Computed values

crystal & method & form. energy w.r.t. the atom in c-Si [eV] & energy change ΔE of the diffusion jump [eV] & migration energy [eV] \\
\hline
N diffusion hop along the C–O–Si⁴⁺ path with C on one Si⁴⁺ site in a-SiO$_{2}$ (model A, across 1, ∠Si–O–Si = 119°) & r2SCAN (CP2K, relaxed) & 1.51 & 0.844 & 2.36 \\